At the DFT-PBEsol level, a sheet of InSb3Se4Te2 (on the lattice of BiSb3Se4Te2) (remark: doubtful) shows a VBM depth below vacuum of 5.4 eV.